Simulation summary

At the r²SCAN level, the (110) surface of Sc2CrF8 in C2/m (15.3 Å film) shows a surface energy γ of 0.77 J/m^2.

According to PET-OMAD-S+D3(BJ) (machine-learned potential), Cu2ZnSiS3Te in Cm has a formation enthalpy of -0.47 eV per atom.

According to PET-OMat-S (machine-learned potential), a neutral Ir monovacancy (next to 12 Ir) in Ir<sub>3</sub>Ni in P4/mmm (32-site supercell, μ_Ir at the Ir-rich limit) has an energy of formation of 1.69 eV.

At the HSE06 level, a film with its surfaces parallel to the (110) planes of MgPdAuZn (film thickness ~13 Å) shows a calculated E<sub>g</sub> of 0.00 eV.

According to PBEsol, a neutral Y monovacancy in Y<sub>2</sub>Ni<sub>3</sub>Cu in P6<sub>3</sub>/mmc (36-atom cell, μ<sub>i</sub> = μ<sub>i</sub>(pure element)) has an energy of formation of 0.64 eV.

At the PBEsol level, a neutral Ta vacancy in HfTaFe4 in F-43m (24-atom cell) shows a mean density of states in a window of roughly ±0.4 eV centred on E<sub>F</sub> of 1.022 states/eV per atom, a spin polarisation near the Fermi level of -5.95 % and a highest spin magnetic moment among all atomic sites of 1.734 μ_B.

According to PET-OMat-S (machine-learned potential), Fe replacing Mg in α-magnesium nitride (substitution level 1/24) has a ΔE<sub>sub</sub> of 2.21 eV.

At the PBEsol level, the AuCu<sub>2</sub>SiS<sub>4</sub> (100) surface in I-42m (thickness t = 10.7 Å) shows a surface energy γ of 0.54 J/m^2.

According to HSE06, BaTeSe<sub>2</sub> in P4mm has a mean density of states in a window of roughly ±0.4 eV centred on E<sub>F</sub> of 0.130 states/eV per atom.

According to rVV10+SOC, BaGa in I4/mmm has a mean density of states in a window of roughly ±0.2 eV centred on E<sub>F</sub> of 0.813 states/eV per atom.

According to LDA, Sn replacing Bi in U<sub>3</sub>Bi<sub>4</sub> in I-43d (Sn doping level: 6.25%) has a mean density of states in a window of roughly ±0.4 eV centred on E<sub>F</sub> of 2.964 states/eV per atom, a spin polarisation near the Fermi level of 79.71 %, a total spin moment m<sub>s</sub> of the cell of 24.12 μ_B and a highest spin magnetic moment among all atomic sites of 1.908 μ_B.

According to HSE06, the (11-20) surface of SrLaPt2As2 in P-3m1 (4.3 Å film) has a calculated E<sub>g</sub> of 0.00 eV.

At the r²SCAN+rVV10+SOC level, niobium diselenide (NbSe<sub>2</sub>) in P6<sub>3</sub>/mmc shows a mean density of states in a window of roughly ±0.4 eV centred on E<sub>F</sub> of 0.608 states/eV per atom.

According to r²SCAN, the YAu<sub>8</sub>Al<sub>2</sub> (110) surface in C2/m (thickness t = 12.1 Å) has an E<sub>vac</sub> − E<sub>F</sub> of 4.72 eV.

According to HSE06, a neutral As monovacancy (site 1 of 6) in In<sub>2</sub>Al<sub>5</sub>As<sub>6</sub>Sb in Cm (supercell of 42 atoms) has a calculated E<sub>gap</sub> (HOMO-LUMO) of 0.000 eV and a highest spin magnetic moment among all atomic sites of 0.091 μ_B.

At the r²SCAN+SOC level, monoclinic CaCrMoO6 in Cm shows a calculated E<sub>g</sub> of 0.00 eV.

At the HSE06 level, the MnAlSi (001) surface in P4/nmm (thickness t = 11.4 Å) (remark: doubtful: it includes the strain energy of another functional's geometry) shows a surface energy γ of 1.28 J/m^2.

At the r²SCAN level, S substituting for As (site 3 of 3) in Ga8P5As3 in P1 (1 in 6) (remark: doubtful) shows a ΔE<sub>sub</sub> of 0.60 eV.

According to LDA, Ga replacing Fe in FeZnSn<sub>2</sub>O<sub>6</sub> in R3 (substitution level 1/4) has a mean density of states in a window of roughly ±0.4 eV centred on E<sub>F</sub> of 0.324 states/eV per atom, a spin polarisation near the Fermi level of -89.98 %, a total spin moment m<sub>s</sub> of the cell of 11.84 μ_B and a highest spin magnetic moment among all atomic sites of 3.576 μ_B.

According to LDA, CoIr<sub>3</sub>Pt<sub>4</sub>Si<sub>4</sub> in I-42m has a mean density of states in a window of roughly ±0.4 eV centred on E<sub>F</sub> of 0.563 states/eV per atom.

According to PBEsol+DMFT, Br substituting for F (2-fold site) in FeAg3F7 in Cmmm (3.57% Br) (remark: not the ground state) has a maximum dynamically screened moment of a d shell in the paramagnetic state of 4.828 μ_B and a max. instantaneous d moment of 4.844 μ_B.

At the HSE12 level, the YGa<sub>3</sub>Al<sub>2</sub> (10-10) surface in P-3m1 (thickness t = 15.7 Å) (remark: doubtful: it includes the strain energy of another functional's geometry) shows a surface energy γ of 1.04 J/m^2.

According to HISS, Mo<sub>3</sub>RuN<sub>4</sub> in P-6m2 has a mean density of states in a window of roughly ±0.4 eV centred on E<sub>F</sub> of 0.286 states/eV per atom.

At the AM05 level, Y<sub>3</sub>ScAl<sub>4</sub> in P4/mmm shows a mean density of states in a window of roughly ±0.2 eV centred on E<sub>F</sub> of 0.391 states/eV per atom.

According to PBEsol, a neutral V vacancy in Nb2VMo in F-43m (32-atom cell) has a mean density of states in a window of roughly ±0.4 eV centred on E<sub>F</sub> of 1.101 states/eV per atom.

At the HSE06 level, neutral interstitial O in La<sub>3</sub>Co<sub>2</sub>Sn<sub>7</sub> in P2/m (supercell of 24 atoms) shows a mean density of states in a window of roughly ±0.4 eV centred on E<sub>F</sub> of 0.437 states/eV per atom.

According to SevenNet-l3i5 (machine-learned potential), a neutral Te monovacancy (V_{Te}) (site 3 of 8) in triclinic Hg10SSeTe8 in P1 (40-atom cell, from the pure elements) has an energy of formation of 1.08 eV.

At the HISS level, the (001) surface of ScGe2 in Cmcm (7.6 Å film) (remark: doubtful: it includes the strain energy of another functional's geometry) shows a surface energy γ of 1.19 J/m^2.

At the r²SCAN+rVV10 level, the (10-10) surface of kotulskite (PdTe) in P63/mmc (14.4 Å film) shows a mean density of states in a window of roughly ±0.2 eV centred on E<sub>F</sub> of 0.462 states/eV per atom.

At the PBEsol level, Ta<sub>6</sub>Nb in R-3 (remark: without LO-TO splitting) shows a highest Γ-point phonon frequency of 168 cm⁻¹.

At the PBEsol level, H replacing O in tetragonal zircon BVO (substitution level 1/24) shows a calculated E<sub>gap</sub> (HOMO-LUMO) of 0.201 eV.

According to PBEsol+D3(BJ), Cd replacing Cu in Cu<sub>2</sub>Al<sub>3</sub> in P-3m1 (substitution level 1/12) has a mean density of states in a window of roughly ±0.4 eV centred on E<sub>F</sub> of 0.294 states/eV per atom.